Simulation summary

formula & symmetry & functional & surface energy [J m⁻²] & work function [eV] \\
\hline
Sr2AlGe3 & Pnma & r²SCAN+rVV10, for its lowest face & 0.79 & 3.16 \\
V3B2 & P4/mbm & r²SCAN, for its lowest face & 3.49 & 4.52 \\